DFT results

| Crystal | Space group | System | experimental value | Method | Remark | Result |
|---|---|---|---|---|---|---|
| LiMg7 | P-6m2 | - | - | r2SCAN+D3(BJ) | - | DOS within ~0.4 eV of E_F 0.330 states/eV per atom |
| CoPtSi2 | Pmc21 | (010) surface, 17.7 Å film | - | r²SCAN | - | specific surface energy 2.22 J/m^2 |
| Al₃ScGa₂B₂N₈ | Cm | - | - | GGA-PBE | - | density 4.150 g cm⁻³; mean distance to the closest neighbouring atom 1.741 Å; cell parameter a 8.300 Å; unit-cell parameter b 6.190 Å; lattice constant c 6.215 Å; conventional unit cell angle β 90.05 deg |
| L21 Fe₂MnSi(110) surface | - | 7.8-Å-thick slab | - | GGA-PBEsol | doubtful | DOS within ~0.2 eV of E_F 0.984 states/eV per atom; spin polarization near the Fermi level 47.80 %; maximum site-projected spin moment 2.696 μ_B |
| RbLaSn2O6 | P4/mmm | - | - | GGA-PBE | - | cell volume per atom 14.1 Å³ per atom |
| CoSi₂(110) surface | P4/mmm | 9.5-Å-thick slab | CoSi2 (Fm-3m): work function 4.4 eV (approximate mid-value of reported values) | GGA-PBEsol | - | electron work function 4.78 eV |
| alpha-InCuSe₂(110) surface | - | 8.3-Å-thick slab | - | PBE+D3(BJ)+U | doubtful: it includes the strain energy of another functional's geometry | specific surface energy 0.55 J/m^2 |
| CdCl2-type NiI₂ | - | atomically thin sheet, 1L | - | PBE+D3(BJ) | not the ground state | mean distance to the closest neighbouring atom 2.717 Å; distance between the outermost atomic planes 3.033 Å; cell parameter a 3.904 Å |
| WGeSi | I4mm | - | - | GGA-PBE | doubtful: it includes the strain energy of another functional's geometry | formation enthalpy -0.09 eV atom⁻¹ |
| YSi₂TaO₈ | I-4 | - | - | vdW-DF-C09 | doubtful | electron band mass 4.02 m_e |
| BaSrZn2O2S2 | Amm2 | (010) surface, 9.6 Å film | - | GGA-PBEsol | - | conduction band minimum below the vacuum level 2.72 eV |
| CrOCl | Pmmn | - | - | vdW-DF-C09 | - | reciprocal of the direction-averaged inverse hole effective mass 0.742 m_e; maximum site-projected spin moment 2.848 μ_B |
| ordered GaTe₀.₅Se₀.₅ | P6₃mc | neutral interstitial gallium, vs. pure elements, 32 atoms/cell | - | PBE+D3 | doubtful: it includes the strain energy of another functional's geometry | defect formation energy 1.17 eV |
| Ir₃Cu | Pm-3m | - | - | r²SCAN | - | DOS within ~0.4 eV of E_F 1.281 states/eV per atom |
| AlLiS₂ | R3m | - | - | PBE+D4 | - | electron band mass 0.27 m_e |
| Ni₃Co(100) surface | I4/mmm | 6.9-Å-thick slab | - | PET-OMat-S (machine-learned potential) | - | specific surface energy 2.48 J/m^2 |
| SiO₂(110) surface | C222₁ | 4.3-Å-thick slab | SiO2 (amorphous): electron affinity 0.9 eV (298 K) | r²SCAN | - | conduction band minimum below the vacuum level 2.32 eV |
| NaLiTa2O6 | R3 | - | - | GGA-PBEsol | - | Debye temperature from elastic constants 496.4 K |
| RuNiSi₄ | P4/mmm | - | - | BLYP | doubtful: it includes the strain energy of another functional's geometry | ΔE_mix vs. Fm-3m NiSi₂ and Fm-3m RuSi₂ -50.08 meV atom⁻¹ |
| ordered Ga₀.₅Al₀.₅P | R3m | nickel dopant on an aluminum site, substituted fraction x = 1/7 | - | GGA-PBE | - | substitution energy 2.27 eV |
| GaP | R-3m | +0.75% biaxial strain in the (0001) plane | unstrained GaP (zinc-blende, F-43m): band gap 2.3 eV (indirect) | HSE06@PBE | - | theoretical largest eigenvalue gap in the neighborhood of the Fermi level 1.462 eV; theoretical HOMO-LUMO gap 1.462 eV |
| AlBN2 | P3m1 | (11-20) surface, 5.7 Å film | - | PW91 | - | ionization potential 5.12 eV |
| GaSr₃N₃(0001) surface | P6₃/m | 13.4-Å-thick slab | - | HSE06@PBE | - | ionization potential 4.17 eV |
| Zn₂Mg₂STe₃ | Cm | - | - | PET-OMAD-S (machine-learned potential) | - | formation enthalpy -0.70 eV atom⁻¹ |